r²SCAN with semicore states run on amorphous gallium-zinc oxide (5:1 Ga:Zn), Ga atom (bonded to 4 O at 1.82 to 1.86 Å), quenched, defect-free, sample ID 7 (remark: such values missed their lab check; a learned potential made the glass) finished: ⁷¹Ga quadrupole coupling constant (C_Q) = -10.2 MHz
LAK on r²SCAN geometries run on amorphous indium-gallium oxide (1:5 In:Ga), Ga atom (bonded to 4 O; 3.10 Å from the defect) at an O vacancy (charge +2; the missing O was bonded to 2 In and 2 Ga; nearest metals Ga at 1.7 Å, Ga at 2.2 Å, In at 2.5 Å, In at 2.9 Å and Ga at 3.1 Å) (remark: such values missed their lab check; a learned potential made the glass; includes a lasting rearrangement of the glass; the sign means little, as η is near 1) finished: ⁷¹Ga quadrupole coupling constant (C_Q) = -32.7 MHz
r²SCAN run on amorphous mixed oxide of indium, gallium and zinc in the atomic proportions 1:4:1, Ga atom (neighbours O at 1.80, 1.83, 1.88 and 1.96 Å; nearest metal Ga at 3.09 Å; 3.34 Å from the defect) at an O vacancy (charge +2; the missing O was bonded to 3 Ga; nearest metals Ga at 2.4 Å, Ga at 2.8 Å, Ga at 2.9 Å, Ga at 3.2 Å and Ga at 3.3 Å) (remark: such values missed their lab check; a learned potential made the glass; includes a lasting rearrangement of the glass) finished: ⁷¹Ga quadrupole coupling constant (C_Q) = 28.1 MHz, EFG asymmetry parameter η = 0.08
LAK on r²SCAN geometries run on amorphous In-Ga oxide (In:Ga = 2:1), Ga atom (bonded to 4 O at 1.83 to 1.93 Å), defect-free, quenched sample 4 (remark: such values missed their lab check; a learned potential made the glass) finished: ⁷¹Ga quadrupole coupling constant (C_Q) = 23.2 MHz
HSE06 on r²SCAN geometries run on amorphous mixed oxide of indium, gallium and zinc in the atomic proportions 2:3:1, Ga atom (bonded to 4 O; to 5 O without the defect; 3.49 Å from the defect) at an O vacancy (charge +2; the missing O was bonded to 2 In and 2 Ga; nearest metals Ga at 2.1 Å, In at 2.3 Å, Ga at 2.4 Å, In at 2.7 Å and Ga at 3.3 Å) (remark: such values missed their lab check; a learned potential made the glass) finished: ⁷¹Ga quadrupole coupling constant (C_Q) = -12.5 MHz
LAK on r²SCAN geometries run on amorphous gallium-zinc oxide (2:1 Ga:Zn), Ga atom (bonded to 4 O; 2.69 Å from the defect) at an O vacancy (charge 0; the missing O was bonded to 3 Ga; nearest metals Ga at 1.4 Å, Ga at 1.9 Å, Ga at 2.7 Å, Zn at 3.2 Å and Ga at 3.5 Å) (remark: such values missed their lab check; a learned potential made the glass) finished: ⁷¹Ga quadrupole coupling constant (C_Q) = 43.2 MHz
LAK on r²SCAN geometries run on amorphous mixed oxide of indium, gallium and zinc in the atomic proportions 1:3:2, Ga atom (bonded to 4 O; 3.41 Å from the defect) at an O vacancy with one H 2.5 Å away (charge -1; as H on metal; the missing O was bonded to 2 In, 1 Ga and 1 Zn; the metals nearest to the vacant site are In at 1.8 Å, In at 1.9 Å, Ga at 2.3 Å, Zn at 2.5 Å and Zn at 3.7 Å) (remark: such values missed their lab check; a learned potential made the glass; metals trap two of the electrons, and in HSE06 such forms are almost never as stable as charge +1) finished: ⁷¹Ga quadrupole coupling constant (C_Q) = 14.0 MHz
HSE06 on r²SCAN geometries run on Ga2O3 in the amorphous state, Ga atom (bonded to 5 O; 2.53 Å from the defect) at interstitial H (charge -1; as a hydroxyl; nearest metals Ga at 2.4 Å, Ga at 2.5 Å, Ga at 2.7 Å, Ga at 3.3 Å and Ga at 3.3 Å) (remark: such values missed their lab check; a learned potential made the glass; metals trap two of the electrons; includes a lasting rearrangement of the glass) finished: ⁷¹Ga quadrupole coupling constant (C_Q) = -17.4 MHz
r²SCAN with semicore states run on amorphous mixed oxide of indium, gallium and zinc in the atomic proportions 1:2:1, Ga atom (bonded to 4 O at 1.83 to 1.96 Å), quenched, defect-free, sample ID 8 (remark: such values missed their lab check; a learned potential made the glass) finished: ⁷¹Ga quadrupole coupling constant (C_Q) = -16.6 MHz
r²SCAN run on amorphous Ga-Zn oxide (Ga:Zn = 1:1), Ga atom (bonded to 4 O; 1.79 Å from the defect) at an O vacancy (charge +2; the missing O was bonded to 2 Ga and 1 Zn; nearest metals Ga at 1.8 Å, Zn at 2.5 Å, Ga at 2.6 Å, Ga at 2.7 Å and Ga at 3.4 Å) (remark: such values missed their lab check; a learned potential made the glass; includes a lasting rearrangement of the glass) finished: ⁷¹Ga quadrupole coupling constant (C_Q) = 24.0 MHz, EFG asymmetry parameter η = 0.43
HSE06 on r²SCAN geometries run on amorphous mixed oxide of indium, gallium and zinc in the atomic proportions 3:1:2, Ga atom (neighbours O at 1.82, 1.89, 2.00 and 2.20 Å; H at 1.64 Å; nearest metal In at 3.00 Å; 1.64 Å from the defect) at an O vacancy with one H 2.0 Å away (charge -1; as H on metal; the missing O was bonded to 3 In; the metals nearest to the vacant site are In at 1.7 Å, In at 1.7 Å, In at 2.2 Å, Ga at 3.6 Å and Ga at 3.6 Å) (remark: such values missed their lab check; a learned potential made the glass; metals trap two of the electrons, and in HSE06 such forms are almost never as stable as charge +1) finished: ⁷¹Ga quadrupole coupling constant (C_Q) = 27.8 MHz, EFG asymmetry parameter η = 0.50
LAK on r²SCAN geometries run on amorphous In-Ga oxide (In:Ga = 1:2), Ga atom (bonded to 4 O; 3.04 Å from the defect) at an O vacancy holding two H (charge 0; as two H on metals; the missing O was bonded to 2 In and 1 Ga; nearest metals Ga at 1.9 Å, Ga at 2.7 Å, In at 2.9 Å, Ga at 3.2 Å and In at 3.3 Å) (remark: such values missed their lab check; a learned potential made the glass) finished: ⁷¹Ga quadrupole coupling constant (C_Q) = -14.8 MHz
HSE06 on r²SCAN geometries run on InGaZnO4 in the amorphous state, Ga atom (bonded to 4 O; 3.99 Å from the defect) at an O vacancy with one H 2.3 Å away (charge +1; as H on metal; the missing O was bonded to 1 In, 1 Ga and 2 Zn; the metals nearest to the vacant site are Ga at 2.0 Å, Zn at 2.2 Å, Zn at 2.4 Å, In at 3.0 Å and Ga at 3.1 Å) (remark: such values missed their lab check; a learned potential made the glass) finished: ⁷¹Ga quadrupole coupling constant (C_Q) = -15.3 MHz
LAK on r²SCAN geometries run on amorphous In-Ga-Zn oxide (In:Ga:Zn = 1:3:6), Ga atom (bonded to 4 O; 3.70 Å from the defect) at an O vacancy holding two H (charge +2; as one H on metal and a hydroxyl; the missing O was bonded to 4 Zn; nearest metals Zn at 1.8 Å, Zn at 2.1 Å, Zn at 2.7 Å, Zn at 2.9 Å and Ga at 3.5 Å) (remark: such values missed their lab check; a learned potential made the glass; the sign means little, as η is near 1) finished: ⁷¹Ga quadrupole coupling constant (C_Q) = 11.0 MHz
LAK on r²SCAN geometries run on amorphous mixed oxide of indium, gallium and zinc in the atomic proportions 3:1:1, Ga atom (bonded to 5 O at 1.88 to 2.06 Å), quenched, defect-free, sample ID 5 (remark: such values missed their lab check; a learned potential made the glass) finished: ⁷¹Ga quadrupole coupling constant (C_Q) = -12.5 MHz
r²SCAN run on amorphous gallium-zinc oxide (1:5 Ga:Zn), Ga atom (bonded to 4 O; 3.08 Å from the defect) at an O vacancy (charge +2; the missing O was bonded to 1 Ga and 3 Zn; nearest metals Zn at 2.2 Å, Zn at 2.4 Å, Zn at 2.8 Å, Ga at 2.9 Å and Ga at 3.1 Å) (remark: such values missed their lab check; a learned potential made the glass; includes a lasting rearrangement of the glass) finished: ⁷¹Ga quadrupole coupling constant (C_Q) = 22.6 MHz, EFG asymmetry parameter η = 0.07